First-principles data

formula	case	theory	remark	specific resistance added to the clean boundary's [fΩ m²]	specific resistance [fΩ m²]	mean electron reflection probability [%]	Landauer conductance per area [×10¹⁵ S/m²]
N-doped Σ13 (320)[001] symmetric tilt GB in fcc Cu	interstitial, 4.34 solute atoms per nm²	r2SCAN + Landauer transport	this method missed its lab check on pure metals' clean boundaries; may not be converged	0.634	0.751	46.7	0.6221
Σ5 (001) coincidence-site-lattice twist boundary decorated with phosphorus in body-centred cubic molybdenum	substituting for Mo, 2.01 solute atoms per nm²	PBEsol + Landauer transport	the same calculation in r2SCAN missed its lab check on pure metals' clean boundaries; the solute changed the boundary's structure; may not be converged	-0.030	1.04	56.9	0.5482
Co at the (11-23)[1-100] symmetric tilt grain boundary in hcp Ru	substituting for Ru, 3.63 solute atoms per nm²	r2SCAN + Landauer transport	this method missed its lab check on pure metals' clean boundaries; the solute changed the boundary's structure; what a magnetic solute adds depends strongly on the functional; the functionals differ on the solute's moment; may not be converged	-0.015	0.634	52.5	0.8273